1. ordered Mg0.5Zn0.5As2 (space group F222), (010) facet: r2SCAN surface energy γ 0.6 J m⁻²
2. B24Co35PtY12 (space group Cmmm): r2SCAN modulus of elasticity in shear 139 GPa, Young's modulus of elasticity 341 GPa
3. Ba2N (space group Fd-3m): r2SCAN+rVV10 density ρ 4.80 g/cm^3, cohesive energy per atom 3.67 eV atom⁻¹, density of states at the Fermi energy 0.082 per eV per atom
4. Ca3I3P (space group I4132), (100) facet: r2SCAN surface energy γ 0.3 J m⁻²
5. BiLi8O12Pb2Tl (space group P2): G₀W₀@r2SCAN (with r2SCAN's spin-orbit coupling added) computed lowest direct energy gap at the G0W0 level including spin–orbit interaction 2.21 eV, computed energy difference between the lowest direct and fundamental quasiparticle gaps (G₀W₀ including spin–orbit coupling) 0.00 eV
6. CdI2-type Te2Zr: r2SCAN+rVV10 barrier height for layer gliding 3.77 meV/Å^2, sliding barrier ΔE_slide (larger value if there are two inequivalent gaps) 3.77 meV/Å^2
7. Al12MnVW4Zn6 (space group Pm): r2SCAN+rVV10 net magnetization 0.0 μB/atom
8. AlSb3 (space group P63mc), (10-10) facet: r2SCAN+rVV10 IP 4.9 eV
9. AlBeCdCuTe4 (space group I-4): r2SCAN+rVV10 V/N 27 Å³/atom
10. realgar (As4S4) (space group P21/c), interstitial H: the study of a defect in DD-RSH-CAM (in r2SCAN+rVV10's lattice) EA − E_VBM of the defect (DD-RSH-CAM) 1.98 eV, deepest defect level from the nearest band edge (DD-RSH-CAM) 1.51 eV, EC − ED of interstitial hydrogen (DD-RSH-CAM) 1.51 eV, H⁺ interstitial formation energy for EF at the top of the valence band (DD-RSH-CAM, chemical potential set by H2 gas) -0.17 eV
11. Al2GeTi (space group P42/mmc), (113) facet: r2SCAN E_vac − EF 4.1 eV
12. CaDy2O4 (space group Fd-3m), (100) facet, against: CdTe: band alignment (HSE06, as a correction to r2SCAN+rVV10) (remark: 4f levels left out) HSE06 CBO vs. CdTe at the lowest-energy facet 3.88 eV, hole barrier height Φh from CdTe (HSE06, most stable facet) 0.21 eV, minimum band offset relative to CdTe (HSE06) 0.21 eV
13. Ge6Si6TeS23 (space group P1): r2SCANh V/N 24 Å³/atom
14. Al7O10 (space group C2/m): HSE06 computed smallest direct gap 3.14 eV
15. ScTaO4 (space group I41md): r2SCAN modulus of elasticity in shear 100 GPa, Young's modulus of elasticity 259 GPa
16. AlO21Si5TiY5 (space group P1): PBE0 V/N 13 Å³/atom